Simulation summary

formula & symmetry & case & method & remark & result \\
\hline
SnZnCo & Ama2 & (100)-oriented surface, 10.3-Å-thick slab & HSE06 & - & near-Fermi-level density of states (DOS, window half-width ≈ 0.2 eV) 0.309 states/eV per atom \\
ScY$_{4}$SiTe$_{5}$ & C2/m & - & PBEsol & - & average volume per atom 28.7 Å^3/atom \\
Al$_{4}$W & P1 & $\mathrm{Fe_{Al}}$ defect (site 5 of 7), on 1 of 24 sublattice sites & HISS & - & near-Fermi-level density of states (DOS, window half-width ≈ 0.4 eV) 0.209 states/eV per atom; spin polarization near the Fermi level 9.49 %; total magnetic moment per cell 3.335 Bohr magnetons; largest local magnetic moment (spin contribution) 3.352 Bohr magnetons \\
Ba$_{2}$Ca$_{2}$Cd$_{2}$AsPBi$_{2}$ & Cm & - & PBEsol & - & mixing energy relative to BaCaCdAsBi and BaCaCdPBi in the Cmc21 structure 0.684 meV per atom \\
BaCuBiSe3 & P-1 & Cd substituting for Cu, 1 in 6 & PBEsol & - & substitution energy 0.44 eV \\
InIr$_{4}$Sc$_{5}$ & P4/mmm & (110)-oriented surface, 8.8-Å-thick slab & PBEsol & - & electron work function 3.99 eV \\
Cu2CdSnS4 & Pmn21 & Hg substituting for Cd, 1 in 4 & SevenNet-l3i5 (machine-learned potential) & - & substitution energy 0.95 eV \\
Bi$_{2}$Sn$_{2}$Ca & R$\bar{3}$m & (10$\bar{1}$1)-oriented surface, 7.7-Å-thick slab & SOGGA & - & calculated E$_{g}$ 0.00 eV \\
Co3Zn & R-3m & (11-20) surface, 3.8 Å film & PBEsol & - & electron work function 4.25 eV \\
NbZrSe$_{2}$Te$_{2}$ & P2/m & $\mathrm{V_{Se}}^{×}$ defect, 24-atom supercell & r2SCAN+D3(BJ) & - & near-Fermi-level density of states (DOS, window half-width ≈ 0.4 eV) 0.447 states/eV per atom \\
TiHf$_{6}$N$_{7}$ & R$\bar{3}$ & $\mathrm{V_{Hf}}^{×}$ defect, 28-atom supercell & r2SCAN & - & near-Fermi-level density of states (DOS, window half-width ≈ 0.4 eV) 0.238 states/eV per atom \\
Ba2AlSiP & P21/m & (010) surface, 13.0 Å film & PBEsol & - & electron affinity χ 2.71 eV \\
Zn$_{3}$Cd$_{4}$MgS$_{8}$ & Pm & $\mathrm{V_{Cd}}^{×}$ defect (site 4 of 4), 32-atom supercell, referenced to the pure elements & r2SCAN+D3(BJ)-ATM & doubtful: it includes the strain energy of another functional's geometry & formation enthalpy 4.58 eV \\
GaY$_{4}$TeSe$_{2}$ & P2/m & $\mathrm{Al_{Ga}}$ defect, on 1 of 4 sublattice sites & r2SCAN+rVV10 & - & substitution energy 1.02 eV \\
Cs2SnCl3Br & I4mm & Sb substituting for Sn, 1 in 5 & PBEsol & doubtful & total magnetic moment per cell 0.105 Bohr magnetons; largest local magnetic moment (spin contribution) 0.028 Bohr magnetons \\
Cu$_{4}$La$_{3}$P$_{4}$ & Immm & $\mathrm{V_{La}}^{×}$ defect (14-fold site), 33-atom supercell, referenced to the pure elements & r2SCAN+D3(BJ)-ATM & doubtful: it includes the strain energy of another functional's geometry & formation enthalpy 3.36 eV \\
AuAgNa$_{2}$Te$_{2}$ & P$\bar{6}$m2 & (11$\bar{2}$0)-oriented surface, 4.7-Å-thick slab & MACE-MPA-0 (machine-learned potential) & - & γ$_{surf}$ 0.31 J m-2 \\
Al$_{7}$Ta$_{6}$ & - & (10$\bar{1}$1) slab, roughly 13 Å in thickness, outermost Al sites occupied by Ga & HSE06 & - & calculated E$_{g}$ 0.00 eV \\
Hg$_{2}$Rb$_{4}$O & C2/m & (110)-oriented surface, 8.2-Å-thick slab & PBEsol & - & γ$_{surf}$ 0.15 J m-2 \\
HfZrBi & I4mm & neutral Zr vacancy, 27-atom cell, from the pure elements & PBEsol & - & formation enthalpy 1.98 eV \\
Pd$_{6}$Fe$_{16}$VMn & Fmmm & - & PBEsol & doubtful & near-Fermi-level density of states (DOS, window half-width ≈ 0.4 eV) 1.166 states/eV per atom; spin polarization near the Fermi level -38.76 %; highest Γ-point phonon frequency of the simulation cell 299.1 cm⁻¹; largest local magnetic moment (spin contribution) 2.973 Bohr magnetons \\
Al$_{2}$YbGe$_{2}$ & P$\bar{3}$m1 & $\mathrm{V_{Yb}}^{×}$ defect, 30-atom supercell, referenced to the pure elements & HSE06 & doubtful: it includes the strain energy of another functional's geometry & formation enthalpy 3.28 eV \\
ZnHgCdSe$_{3}$ & Cm & (010)-oriented surface, 10.5-Å-thick slab & LDA & - & VBM depth below vacuum 5.60 eV \\
PbTi$_{2}$Ba$_{3}$O$_{9}$ & Amm2 & $\mathrm{Pb_{i}}^{×}$ defect, 30-atom supercell, referenced to the pure elements & r2SCAN+rVV10 & doubtful: the cell, or its vacuum, may be too small for this result & formation enthalpy 8.94 eV \\